Computed values

monoclinic AgAl2Au2CuIn2Te8 (C2, no. 5) by SCAN+rVV10 (remark: doubtful: it includes the strain energy of another functional's geometry) => formation energy referenced to the I-4 phases of CuAuInAlTe4 and AgAuInAlTe4 2.373 meV per atom